Computed values

CNH/θ-CuAl2(001) (Al-terminated) by optB88-vdW//rev-vdW-DF2 (remark: the same calculation in rev-vdW-DF2 missed its lab check) → reaction energy to form it from the gases CH4, NH3 and H2 1.75 eV
NH2 adsorbed on Rh(111) with a precoverage of 2.0 CH2CHCH2 nm⁻², 1.01 nm² of surface per periodic cell by optB88-vdW//rev-vdW-DF2 (remark: the same calculation in rev-vdW-DF2 missed its lab check on clean surfaces) → formation energy w.r.t. NH3(g) + H2(g) -0.40 eV, change in E_ads with respect to the pristine surface (positive = less strongly bound) 0.09 eV
interstitial H in amorphous In-Ga-Zn oxide (In:Ga:Zn = 3:1:2), mean over sites, Fermi level at the conduction band minimum, against ½H2 by r2SCAN meta-GGA (remark: a learned potential made the glass; not checked against measurements) → formation energy of the defect in the +1 charge state -1.12 eV, formation energy in charge state -1 (hydride configurations only for charge -1) 1.40 eV
C vacancy near the interface of SiO2 on 4H-SiC(1-100), 5.6 Å into the 4H-SiC from interface 1, at a site bonded to 4 Si, Fermi level at the VBM of 4H-SiC, against graphite by HISS (remark: one site in one model; not converged with the cell's size; an unsure charge correction; not checked against measurements) → formation energy, charge state -2 10.73 eV, formation energy, charge state -3 13.55 eV, formation energy, charge state -4 16.56 eV
CH2CCHC(CH2)O–NiSi(010) adsorption system (nickel/silicon surface termination, Miller indices in the b < a < c setting) by rev-vdW-DF2 (remark: this method missed its lab check) → reaction energy to form it from the gases CH4, H2O and H2 3.99 eV
incorporated water (one molecule, as H2O or two hydroxyls) in amorphous In-Ga-Zn-O with [In]:[Ga]:[Zn] = 2:3:1, at a site beside a void where it rests at charge 0 as two hydroxyls, with O bonded to Ga at 2.03 Å, In at 2.29 Å, In at 2.57 Å, and O bonded to Zn at 2.08 Å, In at 2.16 Å, Ga at 2.28 Å, Fermi level at the conduction band minimum, against water vapour by HSE06 (relaxed in HSE06) (remark: a learned potential made the glass; not checked against measurements, and a related check on crystals missed; without dispersion; one site in one model) → formation energy of the defect in the 0 charge state -0.65 eV
atomic Ir adsorbed on Ir(111) by optB88-vdW//rev-vdW-DF2 (remark: the same calculation in rev-vdW-DF2 missed its lab check) → formation energy with solid elemental Ir as reference 1.73 eV
(H2)_i in a-Ga2O3, avg. of sites next to voids, E_C − E_F = 0, ref. H2(g) by r2SCAN meta-GGA (remark: a learned potential made the glass; not checked against measurements) → formation energy of molecular H2 (q = 0) 0.12 eV
interstitial molecular N2 in amorphous In-Ga-Zn-O with In:Ga:Zn of 2:2:1, adjacent to a void, where the charge 0 state is an N2 molecule with no metal bound to either N, Fermi energy at the conduction band edge, relative to gaseous N2 by HSE06 (relaxed in HSE06) (remark: a learned potential made the glass; not checked against measurements; without dispersion; one site in one model) → formation energy of the defect in the 0 charge state 1.41 eV
TiF(ads) on Ti5Si3(0001) with Si/Ti termination by optB88-vdW//rev-vdW-DF2 (remark: the same calculation in rev-vdW-DF2 missed its lab check) → reaction energy of formation from solid titanium, gaseous HF and gaseous H2 -2.36 eV
Ti(CH2)(CH3)Cp2 adsorbed on Al-terminated Al3Ti(110) by rev-vdW-DF2 (remark: this method missed its lab check) → reaction energy of formation from solid titanium, gaseous CH4 and gaseous H2 10.73 eV
interstitial Cl in amorphous In-Ga-Zn oxide (In:Ga:Zn = 5:1:6), mean over sites, Fermi level at the conduction band minimum, against ½Cl2 by HSE06 (relaxed in HSE06) (remark: a learned potential made the glass; not checked against measurements) → formation energy of the defect in the -1 charge state -0.47 eV
CH3CCH2(ads) on TiSi2(021) (C49 structure, Si termination, a < c < b) by r2SCAN+rVV10//rev-vdW-DF2 (remark: the same calculation in rev-vdW-DF2 missed its lab check) → formation energy w.r.t. CH4(g) + H2(g) 2.51 eV
CH3NC(CH3)O adsorbed on Ru(10-11) by optB88-vdW//rev-vdW-DF2 (remark: the same calculation in rev-vdW-DF2 missed its lab check) → energy of formation from CH4(g), NH3(g), H2O(g) and H2(g) 1.39 eV
atomic H adsorbed on Al/Ni-terminated NiAl(110) precovered with 6.4 Al(CH3) per nm², 0.94 nm² of surface per periodic cell by rev-vdW-DF2 (remark: this method missed its lab check on clean surfaces) → E_form (ref. H2(g)) -0.08 eV, change in E_ads with respect to the pristine surface (positive = less strongly bound) 0.23 eV
adsorbed Mo atom on Si-terminated tetragonal MoSi2(112) in the presence of preadsorbed O (12.1 atoms nm⁻²), 1.24 nm² of surface per periodic cell by r2SCAN+rVV10//rev-vdW-DF2 (remark: the same calculation in rev-vdW-DF2 missed its lab check on clean surfaces; the surface itself rearranges; the layer rearranges into a higher form than its reference, and a lower one may exist; an adsorbed atom has sunk below the surface; the layer has a lower arrangement that the search missed; may include a further rebuilding of the surface) → formation energy with solid elemental Mo as reference 0.68 eV, change in E_ads with respect to the pristine surface (positive = less strongly bound) 0.04 eV